Task: estimate the DFT (PBEsol) result for P(Ni) in rhombohedral perovskite LaNiO3 (1 in 8).
Answer: density of states N(E) averaged over approximately EF ± 0.4 eV 0.299 states/eV per atom, degree of spin polarisation around EF -21.11 %, total magnetization of the cell 3.513 Bohr magnetons and largest local magnetic moment (spin contribution) 0.980 Bohr magnetons

Task: estimate the DFT (PBEsol) result for neutral Mn(Pd) in MnPdAl2 (space group P4/mmm, tetragonal) (32-atom cell).
Answer: density of states N(E) averaged over approximately EF ± 0.4 eV 0.520 states/eV per atom, degree of spin polarisation around EF -41.58 %, total magnetization of the cell 17.82 Bohr magnetons and largest local magnetic moment (spin contribution) 2.078 Bohr magnetons

Task: estimate the r2SCAN+SOC result for Hf substituting for La (4-fold site) in La3Rh2 (space group R-3) (1 in 18).
Answer: density of states N(E) averaged over approximately EF ± 0.4 eV 0.794 states/eV per atom

Q: What does HSEsol give for Ca(La) in LaCuO3 (space group R-3c, rhombohedral) (1 in 8)?
A: The density of states N(E) averaged over approximately EF ± 0.4 eV is 0.157 states/eV per atom.

Q: What does N12 give for Pd2Cd3In3 (space group Amm2, orthorhombic) (remark: doubtful: it relaxed to a cell whose proportions differ from the given one's by over 8%)?
A: The density of states N(E) averaged over approximately EF ± 0.4 eV is 0.309 states/eV per atom and the excess enthalpy over a mechanical mixture of Cmcm PdIn3 and Cmcm PdCd3 is -27.32 meV per atom.

Q: What does r2SCAN+SOC give for Al substituting for Si in CeSi2 (space group I41/amd) (1 in 20)?
A: The density of states N(E) averaged over approximately EF ± 0.4 eV is 1.954 states/eV per atom.

Task: estimate the r2SCAN meta-GGA result for AlB2-type ScB2.
Answer: density of states N(E) averaged over approximately EF ± 0.4 eV 0.265 states/eV per atom

Task: estimate the r2SCAN+SOC result for La(Ba) in BaCd2 (space group Imma, orthorhombic) (1 in 8).
Answer: density of states N(E) averaged over approximately EF ± 0.4 eV 0.763 states/eV per atom

Task: estimate the r2SCAN meta-GGA result for Y substituting for Ca in Ca2ScRh7P3 (space group I-4m2) (1 in 4).
Answer: density of states N(E) averaged over approximately EF ± 0.4 eV 0.569 states/eV per atom

Q: What does AM05 give for Ag substituting for Au in Ba5Au2Ga (space group Fmmm) (1 in 8)?
A: The density of states N(E) averaged over approximately EF ± 0.4 eV is 1.038 states/eV per atom.

Task: estimate the r2SCAN meta-GGA result for Ag(Mo) in MAX-phase Mo2GaC (25% Ag).
Answer: density of states N(E) averaged over approximately EF ± 0.4 eV 0.568 states/eV per atom

Task: estimate the HSE06 hybrid DFT result for Al substituting for V in V2GaC (space group P63/mmc) (1 in 16).
Answer: density of states N(E) averaged over approximately EF ± 0.4 eV 0.382 states/eV per atom

Q: What does BEEF-vdW give for a neutral Sb-on-P antisite in Sc6AsP2Sb3 (space group C2/m) (36-atom cell)?
A: The density of states N(E) averaged over approximately EF ± 0.4 eV is 0.234 states/eV per atom.

Q: What does HSE12s give for neutral Ca(i) in CaMg8Al4 (space group C2/m, monoclinic) (26-atom cell)?
A: The density of states N(E) averaged over approximately EF ± 0.4 eV is 0.379 states/eV per atom.

Task: estimate the SCAN+rVV10 result for BaAuCu (space group P-6m2, hexagonal) (remark: doubtful).
Answer: density of states N(E) averaged over approximately EF ± 0.4 eV 0.392 states/eV per atom

Task: estimate the DFT (PBEsol) result for Cl(As) (8-fold site) in WAs2 (space group C2/m, monoclinic) (1 in 24).
Answer: density of states N(E) averaged over approximately EF ± 0.4 eV 0.405 states/eV per atom

Task: estimate the r2SCAN+D3(BJ)-ATM result for I(Te) (site 2 of 3) in ordered Hf0.5Zr0.5Se0.5Te1.5 (space group Cm, monoclinic) (1 in 18).
Answer: density of states N(E) averaged over approximately EF ± 0.4 eV 0.260 states/eV per atom

Task: estimate the DFT-LDA result for ordered Sr0.5Ca0.5Si0.75Ge0.25N (space group Pm, monoclinic).
Answer: density of states N(E) averaged over approximately EF ± 0.4 eV 0.196 states/eV per atom

Q: What does SG4 give for Ag substituting for Au in A15 Ta3Au (space group Pm-3n) (1 in 8)?
A: The density of states N(E) averaged over approximately EF ± 0.4 eV is 1.118 states/eV per atom.

Q: What does DFT (PBEsol) give for ZrRh (space group Cmcm, orthorhombic)?
A: The density of states N(E) averaged over approximately EF ± 0.4 eV is 0.591 states/eV per atom, the Hill-averaged shear modulus GH is 53.61 GPa, the Young's modulus (Voigt–Reuss–Hill average) is 146.1 GPa, the νH is 0.363, the aggregate compressional wave velocity VP is 5.219 km/s and the transverse elastic wave velocity in the polycrystal is 2.422 km/s.

Q: What does optB86b-vdW give for neutral v(Pt) in half-Heusler MgPtSn (24-atom cell)?
A: The density of states N(E) averaged over approximately EF ± 0.4 eV is 0.435 states/eV per atom.

Q: What does rVV10 give for P(N) in ScZrN (space group P3m1, trigonal) (1 in 9)?
A: The density of states N(E) averaged over approximately EF ± 0.4 eV is 0.783 states/eV per atom.

Q: What does MS0 give for CuAl2O4 (space group I4_1/amd, tetragonal)?
A: The density of states N(E) averaged over approximately EF ± 0.4 eV is 0.423 states/eV per atom, the degree of spin polarisation around EF is -98.61 % and the largest local magnetic moment (spin contribution) is 0.688 Bohr magnetons.

Q: What does DFT (PBEsol) give for NbRuSi (space group P-62m, hexagonal)?
A: The density of states N(E) averaged over approximately EF ± 0.4 eV is 0.687 states/eV per atom.